DFT results

[r2SCANh] KCd2InTe2Se2 [Fmm2] (remark: doubtful: the cell and its end members may not have kept one structure): energy of mixing ΔE_mix (reference states: KCd₂InSe₄ and KCd₂InTe₄, both in space group I4̄2m) = -6.478 meV per atom